Calculations on decohesion at a (111) layer of gallium atoms substituting for silicon in cubic CoSi2 [Fm-3m] (CaF2-type structure, Ga areal density 2.05 nm⁻² or 1 per 4 in-plane primitive cells, neutral supercell, cut between layers spaced 1.53 Å, Si outermost on both faces) with RPBE on rescaled r2SCAN geometries (remark: not checked against measurements) yield a segregation energy per Ga atom from the bulk to the relaxed fracture surface (negative for an embrittler) of -0.42 eV, a relative change in relaxed cleavage energy compared with the pristine crystal of -5.1 % and a Griffith work of fracture after relaxation (both fracture surfaces together) of 2.49 J/m^2.

With r2SCAN+rVV10, we obtain for cleavage on the (0001) plane of PtSe2 [P-3m1] (1T polytype, cut between atomic planes 2.70 Å apart, with Se outermost on both sides) (remark: not checked against measurements) a work of cleavage into two relaxed (1×1) surfaces of 0.382 J/m^2, a sum of the unrelaxed surface energies of the two cleavage faces (γ1 + γ2) of 0.385 J/m^2, a theoretical cohesive strength for rigid-block separation of 1.54 GPa and an opening displacement at peak traction of 0.9 Å.

With LAK on r2SCAN geometries, we obtain for an H atom (of a hydroxyl; nearest O at 0.993 and 1.73 Å; its O has Zn at 2.04 Å (which has 5 O), Zn at 2.15 Å (3 O), In at 2.51 Å (6 O)) at interstitial H (charge -1; as a hydroxyl; nearest metals Zn at 2.2 Å, Zn at 2.4 Å, Zn at 2.5 Å, In at 3.0 Å and In at 3.1 Å) in In-Ga-Zn oxide (amorphous, 3:2:1 metal atomic ratio) (remark: such values missed their lab check, which had only other elements; a learned potential made the glass; the structure isn't a minimum in HSE06; it may ionize in a larger cell; metals trap two of the electrons, and in HSE06 such forms are almost never as stable as charge +1) a ²H NMR quadrupolar coupling parameter C_Q of 0.214 MHz and an EFG asymmetry parameter η of 0.09.

Calculations on a Ga atom (bonded to 4 O; 2.73 Å from the defect) at an O vacancy (charge +2; the missing O was bonded to 3 Ga; nearest metals Ga at 2.6 Å, Ga at 2.7 Å, Ga at 2.8 Å, Ga at 3.0 Å and Ga at 3.4 Å) in gallium zinc oxide (amorphous, 5 Ga per 1 Zn) with r²SCAN (remark: such values missed their lab check; a learned potential made the glass) yield a quadrupole interaction constant C_Q of the ⁷¹Ga nucleus of -19.4 MHz and an EFG asymmetry parameter η of 0.63.

With HISS + transition-state theory with r2SCAN prefactors, we obtain for low-density amorphous InGaZnO4 (mass density 5.24 g/cm³) containing an H_i defect (simulation cell of 168 atoms, sample ID 2) (remark: a learned potential made the glass; the activation energy is too high, to judge by measurements) a log10 of the pre-exponential factor of the diffusion coefficient in cm²/s, q = +1, from 100 to 400 °C of -2.0.

Calculations on the recoil ejection of HfCl from the surface of reconstructed bare monoclinic HfO2(001) with O then replaced by 2 Cl at 2.8 per nm² (single trajectory, E_recoil = 25.31 eV, HfCl with its bridging ligands kicked collectively along the outward normal, 5 Hf–O + 1 Hf–Cl + 1 Cl–Hf bonds to the surface, Hf depth 3.62 Å below the top atom, cell area 1.06 nm², 0 K, leaving fragment = kicked atoms + ligands still attached − any lost) with r2SCAN molecular dynamics yield an inward force on the departing fragment at 244.41 fs of 0.26 eV/Å.

Calculations on the reaction Ca* + 2 F* + 2 Ga(NMe2)3(g) → Ca vacancy + Ca(NMe2)2(g) + 2 GaF(NMe2)2(g) at a top Ca atom (originally bonded to 7 F) on CaF2(111) (1.52 nm² cell) with rev-vdW-DF2//r2SCAN+rVV10 (remark: r2SCAN+rVV10 missed its lab check on which materials etch) yield an energy of the overall reaction per atom removed of 7.80 eV.

With r2SCAN on r2SCAN+rVV10 geometries, we obtain for 2H-WS2 (P63/mmc) with Si on 2.08% of the S sites (7.7×10²⁰ cm⁻³) (bulk layered crystal, periodic array of neutral dopants, at the undoped r2SCAN+rVV10 lattice, no spin-orbit coupling) (remark: not checked against measurements) a change in CBM energy due to doping, with the host atom cores as reference of 0.018 eV, a Bloch character retained by the conduction band edge of 96 % and a Si contribution to the conduction band minimum of 0.2 %.

Calculations on the gas-phase protolysis Sn(CH3)Cl3 + HCl → SnCl4 + CH4 with transition-state theory with Eckart tunneling on ωB97M-V//ωB97X-D3(BJ) (remark: this method missed its lab check on rates) yield a log10 of the fraction of collisions leading to reaction at 100 °C (high-pressure limit) of -24.8, a log10 of the fraction of collisions leading to reaction at 200 °C (high-pressure limit) of -20.5, a log10 of the fraction of collisions leading to reaction at 300 °C (high-pressure limit) of -17.7 and a log10 of the fraction of collisions leading to reaction at 400 °C (high-pressure limit) of -15.7.

With r²SCAN, we obtain for a tellurium–beryllium defect pair (Te_As–Be_Al) in zinc-blende AlAs [F-43m] (charge 0, C3v symmetry, local vibrational mode: the only one, 2-fold degenerate) a KE(defect Be)/KE(mode) of 0.91.

Calculations on an O vacancy with added H and NH2 near the interface of SiO2 on Si(001) (model 2) (0.8 Å into the Si from interface 1) with HSE06 (remark: one site in one model) yield a net spin magnetic moment in charge state +2 of 0.00 μB.

Calculations on the reaction I2* → 2 I* on Ni/Si-terminated NiSi(111) precovered with 13.0 O per nm² (simulation cell of 1.16 nm² in the surface plane) with harmonic transition-state theory on rev-vdW-DF2 (remark: this method missed its lab check on clean surfaces' barriers; the layer has a lower arrangement that the search missed; the surface itself rearranges; counts from the reactant's rearranged layer; the top may be too high, as its layer is in a higher form than the reactant's; may include a further rebuilding of the surface; any barrier to entering the layer is left out; only an estimate, as no saddle converged) yield a decadic logarithm of the reactive sticking coefficient at 300 °C in the absence of blocking by the layer of 0.0.

Calculations on F on O's site next to F on O's site in α-Al2O3 [R-3c] (charge +1, spin 1/2, about C2 symmetry, nucleus: O with 4 Al at 1.80 to 1.99 Å, 1.8 Å from the atom with the most spin, mean of 2 alike, the lower in isotropic coupling's size of 2 such) with r2SCAN on HSE06 geometries (remark: this charge is never the stable one) yield a ¹⁷O CQ of 2.08 MHz and an atomic spin population (Voronoi partitioning) of 0.004 electrons.

Calculations on the reaction Ru(Me-amd)2(CO)2* → Ru(Me-amd)2(CO)* + CO* on Ru(0001) precovered with 5.0 CH3 per nm² (1.59 nm² cell, Me-amd: N,N'-dimethylacetamidinate) with RPBE//rev-vdW-DF2 (remark: the clean surface was searched harder than the layer; it binds differently on the clean surface) yield a transition-state energy relative to that on the clean surface, both referenced to the gas phase of 2.64 eV.

With r2SCAN+rVV10, we obtain for an F atom (bonded to Si) of intact adsorbed SiF2 on pristine Mo(110) (areal coverage of 0.89 per square nanometer) a F–Si bond length of 1.59 Å and a height h above the top non-H atom of the adsorbate-free slab of 3.5 Å.

Calculations on the cleavage of the Si–Ge bond by aqueous OH⁻ in the Si(GeH3)(OH)2-GeH3 cluster model of SiGe (1 additional explicit water molecule(s), etchant 1 mol/L, associative pathway) with ωB97M-V/SMD//B3LYP-D4 (remark: this method missed its lab check; with so few waters the separated reactants lie too high, so the etchant seems too reactive) yield an electronic energy of the product complex relative to the isolated reactants of -169.3 kJ/mol.

With RPBE//rev-vdW-DF2, we obtain for adsorbed Si2H6 on the Si-terminated (10-12) surface of NbSi2 at a preadsorbed Si coverage of 13.7 atoms nm⁻² (simulation cell of 1.53 nm² in the surface plane) (remark: the same calculation in rev-vdW-DF2 missed its lab check on clean surfaces; an adsorbed state may be short-lived; it may split as it lands; the layer has a lower arrangement that the search missed; it binds differently on the clean surface) a weakening of adsorption relative to the clean surface (positive if weaker) of 0.41 eV.

With HSE06 on r2SCAN geometries, we obtain for interstitial Ir in amorphous Hf2Si2O5N2 (total charge +1, EF halfway between the band edges, sample mean over cells with the metal at each cell's lowest-energy site) (remark: not checked against measurements; a learned potential made the glass) a formation energy with μ_Ir set to the energy of an isolated Ir atom of -3.85 eV.

With HSE06 on r2SCAN geometries, we obtain for a Zn atom (bonded to 4 O; 2.36 Å from the defect) at interstitial H (charge -1; as a hydroxyl; nearest metals Zn at 2.2 Å, Zn at 2.4 Å, Ga at 2.5 Å, Ga at 3.0 Å and Ga at 3.0 Å) in gallium zinc oxide (amorphous, 1 Ga per 1 Zn) (remark: such values missed their lab check; a learned potential made the glass; metals trap two of the electrons; includes a lasting rearrangement of the glass) an electric quadrupole interaction constant C_Q(⁶⁷Zn) of 14.0 MHz.

With TASK, we obtain for W on Hf's site near the interface of monoclinic HfO2(001) on amorphous SiO2 (distance from interface 2 into m-HfO2: 1.1 Å, site bonded to 7 oxygen atoms) (remark: one site in one model; includes a wider rearrangement of the stack; the same calculation in HSE06 missed its lab check) a trap energy above the monoclinic HfO2 valence band, -1/-2 transition of 5.38 eV and a trap energy above the monoclinic HfO2 valence band, -2/-3 transition of 5.19 eV.

With r²SCAN, we obtain for an O atom (bonded to 2 Ga and 1 Zn; 2.80 Å from the defect) at interstitial H (charge +1; as a hydroxyl; nearest metals Ga at 2.2 Å, Ga at 2.4 Å, Ga at 2.6 Å, Ga at 3.1 Å and Zn at 3.3 Å) in amorphous Ga-Zn oxide (Ga:Zn = 2:1) (remark: such values missed their lab check; a learned potential made the glass) a ¹⁷O quadrupole coupling C_Q (eQV_zz/h) of 4.25 MHz and an EFG asymmetry parameter η of 0.43.

Calculations on the reaction Si-C + HBr → Si-Br + H-C of one molecule with one Si-C bond in carbon-bridged OSG (SiCOH) with bridging CH2:O = 1:3 (model Si32C16O48H32) (for one representative 1.85 Å Si–C bond, attacked Si coordinated by 2 O and 2 C, leaving C by 2 H and 2 Si, at 109°, 109° and 110° to the breaking bond) with transition-state theory on r2SCAN+rVV10 (remark: not checked against measurements; the glass is a bond-switching model; no tunnelling or back reaction) yield a log10 prefactor (s⁻¹, incl. ZPE term, 25 °C) of 12.8, a log10 of the first-order rate constant in s⁻¹ at 400 °C for a molecule adjacent to the bond of 3.7, a log10 per-bond rate (s⁻¹, equilibrated with 1 bar of gas, 400 °C) of -6.1, a log10 prefactor (s⁻¹, incl. ZPE term, 400 °C) of 12.8, a log10 of the first-order rate constant in s⁻¹ at 900 °C for a molecule adjacent to the bond of 7.6 and a log10 per-bond rate (s⁻¹, equilibrated with 1 bar of gas, 900 °C) of -1.2.

Calculations on an adlayer of CHC on Ir(100) (1.19 nm² cell) with rev-vdW-DF2 yield an E_f per adsorbate at 0.8 nm⁻² (average, referenced to CH4(g) and H2(g)) of 1.64 eV, an E_f per adsorbate at 3.4 nm⁻² (average, referenced to CH4(g) and H2(g)) of 1.66 eV, an E_f per adsorbate at 5.0 nm⁻² (average, referenced to CH4(g) and H2(g)) of 1.78 eV, an E_f per adsorbate at 6.7 nm⁻² (average, referenced to CH4(g) and H2(g)) of 1.96 eV, an E_f per adsorbate at 7.6 nm⁻² (average, referenced to CH4(g) and H2(g)) of 2.23 eV and an E_f per adsorbate at 8.4 nm⁻² (average, referenced to CH4(g) and H2(g)) of 2.52 eV.

Calculations on a heterobilayer of HfSSe over HfS2, stacked AbC BaC, with atomic planes S, Hf, Se from the bottom up in the upper layer (sites labeled bottom to top, uppercase for anions and lowercase for cations, strained to the same lattice parameter) with optB86b-vdW (remark: not checked against measurements) yield a potential step (top vacuum minus bottom vacuum) of -29.3 mV, an in-plane rigid-layer mode frequency of 12.9 cm⁻¹ and an interlayer breathing mode of rigid layers of 30.2 cm⁻¹.

Calculations on anatase TiO2 with 2 Ga for Ti and 1 O vacancy in 24 formula units (lowest arrangement found, stress-free, space group Pm, the ideal anatase cell's axes a ≤ b, single domain at 0 K and fixed strain) with LDA (remark: the same calculation in r2SCAN+rVV10 missed its lab check) yield an effective k value along b over ±1 MV/cm of 47.3, an induced polarization ΔPb at 1 MV/cm (E ∥ b, polarity with the weaker response) of 4.09 μC cm⁻², a Wst (1 MV/cm, E ∥ b, stiffer sense) of 2.04 J/cm³, a field-induced polarization at 1 MV/cm along b in the softer sense of 4.11 μC cm⁻² and a volumetric capacitive energy density at 1 MV cm⁻¹ along b, for the field sign giving the larger induced polarization of 2.05 J/cm³.

With HSE06-D3(BJ)//r2SCAN+rVV10 with a ωB97M-V cluster correction, we obtain for the etch step F2(g) → F (on the site's own Si and its neighbour Si) + F (on the site's own Si), with the surface's Si-Si (the named bond) parted (the first reaction of F2 near the Si-Si chain bond of (*Si)(*SiF)SiF2; once the site has reacted with 1 F2) on Si(110), with one F on each top Si atom (1.25 nm² cell) (remark: not checked against measurements) an adsorption energy of the pre-reaction complex (negative if exothermic) of -0.11 eV and a ΔE (separated reactants → product) of -7.33 eV.

Calculations on MoO2Br2 adsorbed on Si-terminated Mo3Si(110) precovered with 16.3 O per nm² (1.35 nm² cell) with rev-vdW-DF2 (remark: the surface itself rearranges; the layer rearranges into a lower form than its reference; it may split as it lands; the layer has a lower arrangement that the search missed; the search may have missed a lower arrangement of the layer; may include a further rebuilding of the surface) yield a smallest bond length between O of the adsorbate and Si of the surface of 1.63 Å, a maximum Mo-Br bond length within the adsorbate of 2.39 Å and a maximum Mo-O bond length within the adsorbate of 1.88 Å.

With a mean-field microkinetic model on rev-vdW-DF2 (worse than guessing on published processes), we obtain for thermal Co ALD on Co(0001) with Co(tmeda)Cl2 as the precursor and (CH3)3CNH2 as the co-reactant (doses: 10 Pa for 2 s then 100 Pa for 10 s, with 5 s purges, tmeda: tetramethylethylenediamine) (remark: this model missed its lab check; the model has no sink for the precursor's carbon, so any that stays limits growth; saturation is unsure, as dense layers rebuild the surface; no growth of Co, with solid C favoured; that may be false, as this functional puts deposition too far uphill) a net Co loading per cycle at T = 100 °C of 0.00 atoms/nm², a net Co loading per cycle at T = 200 °C of 0.00 atoms/nm² and a net Co loading per cycle at T = 400 °C of 0.00 atoms/nm².

With RPBE + harmonic transition-state theory on rescaled r2SCAN geometries and vibrations, we obtain for diffusion of interstitial fluorine in hexagonal Ti5Si3 [P6_3/mcm] (fastest diffusion direction [001], 1 bar F2, dilute limit assumed, compound formation neglected) (remark: not checked against measurements; beyond the dilute limit, so only a formal value) a log₁₀[Φ/(atoms m⁻¹ s⁻¹)] at 100 °C of 42.0, a log₁₀[Φ/(atoms m⁻¹ s⁻¹)] at 400 °C of 31.0 and a log₁₀[Φ/(atoms m⁻¹ s⁻¹)] at 800 °C of 26.0.

With PBEsol ΔSCF on HSE06 geometries, we obtain for an As atom (bonded to 1 H at 1.51 Å, 1 Al at 2.45 Å, 1 Ga at 2.53 Å and 1 In at 2.66 Å; bonded to the added H; 1.4 Å into the In0.5Ga0.5As from the interface) at a regular As-As bond with added 2 H (charge +2; 1.1 Å into the In0.5Ga0.5As from the interface) in a stack of Al2O3 on arsenic-terminated (001) In0.5Ga0.5As (remark: atoms' shifts narrowly missed their lab check; one small model of the interface; the alloy is an ordered stand-in; atoms move off their sites) a defect-induced shift in the As 3d binding energy of the same atom of 0.67 eV, an initial-state component of the As 3d CLS vs. the same atom in the defect-free cell of 0.39 eV and a final-state (screening) contribution to the As 3d binding energy shift relative to the same atom in the defect-free structure of 0.28 eV.

Calculations on a silver substitutional on silicon (Ag_Si) in zircon (ZrSiO4) with r2SCAN with HSE06 band edges yield a ZPL energy for electron capture by the -1 charge state of 3.37 eV, a reorganization energy for electron capture by the q = -1 defect of 0.74 eV, a ⟨ħω⟩ (e⁻ capture, initial q = -1) of 78 meV, a S (Huang–Rhys, lower bound) for e⁻ capture at q = -1 of 9.5, a classical barrier for nonradiative electron capture in the -1 charge state of 2.34 eV and a photoluminescence linewidth at 300 K for recombination of a conduction-band electron with the defect in charge state -1 of 0.60 eV.

With ωB97M-V//ωB97X-D3(BJ), we obtain for the gas-phase protolysis RuCl2(CO)3 + HI → RuClI(CO)3 + HCl (remark: this method missed its lab check on transition metals' reaction enthalpies) a ΔHr(T = 298 K) of -31.0 kJ/mol, a Gibbs free energy of reaction at 100 °C and 1 bar of -31.3 kJ/mol, a Gibbs free energy of reaction at 200 °C and 1 bar of -31.3 kJ/mol, a Gibbs free energy of reaction at 300 °C and 1 bar of -31.1 kJ/mol and a Gibbs free energy of reaction at 400 °C and 1 bar of -31.0 kJ/mol.